Computed values

According to HSE06, TaAuAg (110) (space group P4/nmm, no. 129) (film thickness 4.0 Å) has a DOS within ~0.2 eV of EF of 0.455 states/eV per atom.

According to PBEsol, HfNiGe (10-10) (space group P6_3mc, no. 186) (film thickness 7.0 Å) has a DOS within ~0.2 eV of EF of 0.743 states/eV per atom.

According to LDA, YZnGa3 (100) (space group I4mm, no. 107) (film thickness 10.4 Å) has a DOS within ~0.2 eV of EF of 0.292 states/eV per atom.

According to HSE06, HfNb2IrO8 (010) (space group Cmmm, no. 65) (film thickness 10.2 Å) (remark: doubtful: the run may have ended in a false, metastable or unconverged electronic or spin state) has a DOS within ~0.2 eV of EF of 0.156 states/eV per atom.

At the r2SCAN level, Nb5WMn4 (110) (space group P4/mmm, no. 123) (film thickness 4.3 Å) shows a DOS within ~0.2 eV of EF of 1.152 states/eV per atom.

At the r2SCAN+rVV10 level, RhNi3Al4 (110) (space group P4/mmm, no. 123) (film thickness 8.2 Å) shows a DOS within ~0.2 eV of EF of 0.511 states/eV per atom.

At the r2SCAN level, CoPdP (100) (space group P4/nmm, no. 129) (film thickness 5.3 Å) shows a DOS within ~0.2 eV of EF of 0.520 states/eV per atom.

At the SG4 level, Ag8Al (001) (space group I4/mmm, no. 139) (film thickness 6.1 Å) (remark: doubtful: the k-mesh, or the interpolation on it, may be too coarse) shows a DOS within ~0.2 eV of EF of 0.288 states/eV per atom.